r²SCAN run on magnesium chromate [No. 63], (112) surface, terminated by O over O, O and CrO finished: filled surface states above valence top = 0.66 eV, tensile surface stress averaged over directions = 1.0 N/m
r2SCAN+U run on titanium(III) oxide [No. 71], (101) surface, terminated by Ti over O finished: filled surface states above valence top = 0.12 eV, tensile surface stress averaged over directions = -0.3 N/m
r2SCAN+rVV10 run on Mg₂TeSe [No. 122], (001) surface, terminated by a half-occupied layer of Mg over TeSe finished: filled surface states above valence top = 0.32 eV, tensile surface stress averaged over directions = -0.4 N/m
r²SCAN run on Bi2W2O9 [Pbcn], (100) surface, ending in half a plane of O over O and W finished: filled surface states above valence top = 0.10 eV, empty surface states below conduction bottom = 0.61 eV, tensile surface stress averaged over directions = 1.8 N/m
r²SCAN run on MgSnF6 [R-3], (01-12) surface, ending in half a plane of F over 2 F and MgSn finished: filled surface states above valence top = 1.00 eV, tensile surface stress averaged over directions = 0.1 N/m
r²SCAN run on sinhalite (MgAlBO₄), (121) surface, terminated by O (out of Mg₂BO₃) over a half-occupied layer of O, 3 O, Mg₂BO₂ (out of Mg₂BO₃) and Al₄B₂O₂ finished: filled surface states above valence top = 1.60 eV, empty surface states below conduction bottom = 1.13 eV, tensile surface stress averaged over directions = 0.0 N/m
r²SCAN run on lanthanum oxytelluride [No. 139], (101) surface, terminated by a half-occupied layer of Te over O finished: filled surface states above valence top = 0.34 eV, tensile surface stress averaged over directions = 0.3 N/m
r²SCAN run on Ca2Ti3O8 [C2/m], (110) surface, ending in O over O and CaTi finished: filled surface states above valence top = 0.14 eV, tensile surface stress averaged over directions = 0.5 N/m
r2SCAN+U run on ZnMn2O4 [I41/amd], (101) surface, ending in half a plane of Mn over Zn finished: filled surface states above valence top = 0.25 eV, empty surface states below conduction bottom = 0.18 eV, tensile surface stress averaged over directions = -0.7 N/m
r²SCAN run on KTi2H2F11 [P-1], (110) surface, ending in F (out of 3 F) over H, F, 2 F (out of 3 F) and K finished: filled surface states above valence top = 0.13 eV, tensile surface stress averaged over directions = 0.1 N/m
r²SCAN run on ScIn(BO₃)₂ [No. 148], (101̄7) surface, terminated by a half-occupied layer of InO₂ over BO finished: filled surface states above valence top = 0.72 eV, empty surface states below conduction bottom = 1.25 eV, tensile surface stress averaged over directions = -0.7 N/m
r2SCAN+rVV10 run on MgHg₃Se₄ [No. 121], (101) surface, terminated by a half-occupied layer of Hg over Se and Hg finished: filled surface states above valence top = 0.39 eV, tensile surface stress averaged over directions = 0.1 N/m
r²SCAN run on LaZn₂PN₄ [No. 121], (100) surface, terminated by 2 N over LaZn₂P finished: filled surface states above valence top = 0.53 eV, empty surface states below conduction bottom = 0.60 eV, tensile surface stress averaged over directions = 3.2 N/m
r²SCAN run on Zn2SiO4 [Pbca], (010) surface, ending in O over Zn finished: filled surface states above valence top = 1.41 eV, tensile surface stress averaged over directions = 1.4 N/m
r²SCAN run on Ba(BF4)2 [C2/m], (100) surface, ending in F over B finished: filled surface states above valence top = 0.54 eV, tensile surface stress averaged over directions = 0.6 N/m
r²SCAN run on jadeite (NaAlSi2O6) [C2/c], (11-1) surface, ending in NaO over SiO finished: filled surface states above valence top = 1.87 eV, empty surface states below conduction bottom = 0.11 eV, tensile surface stress averaged over directions = 0.1 N/m
r2SCAN+rVV10 run on CsOH·3H₂O [No. 14], (101̄) surface, terminated by H over CsH finished: filled surface states above valence top = 0.38 eV, tensile surface stress averaged over directions = 0.3 N/m
r²SCAN run on CTAS (CTAS), (101̄0) surface, terminated by O over Ca finished: filled surface states above valence top = 1.14 eV, tensile surface stress averaged over directions = -1.7 N/m
r²SCAN run on zircon lutetium orthovanadate, (101) surface, terminated by Lu over 2 O finished: filled surface states above valence top = 0.24 eV, tensile surface stress averaged over directions = -0.1 N/m
r²SCAN run on olivine-type Mg₂SiSe₄, (100) surface, terminated by Mg over 2 Se finished: filled surface states above valence top = 0.39 eV, tensile surface stress averaged over directions = -0.9 N/m
r²SCAN run on ZnRhF₆ [No. 148], (0001) surface, terminated by a half-occupied layer of Zn over 3 F finished: filled surface states above valence top = 0.12 eV, tensile surface stress averaged over directions = -1.1 N/m
r2SCAN+rVV10 run on C₂H₈Cl₂CuN₄ [No. 15], (001) surface, terminated by NCl over Cu finished: filled surface states above valence top = 0.28 eV, empty surface states below conduction bottom = 0.12 eV, tensile surface stress averaged over directions = 0.1 N/m
r²SCAN run on Li8PbO6 [R-3], (2-1-13) surface, ending in Li over Li, Li and 2 O finished: filled surface states above valence top = 0.25 eV, empty surface states below conduction bottom = 0.63 eV, tensile surface stress averaged over directions = 1.7 N/m
r²SCAN run on AgVOF4 [P21/c], (001) surface, ending in F over O finished: filled surface states above valence top = 0.16 eV, tensile surface stress averaged over directions = -0.1 N/m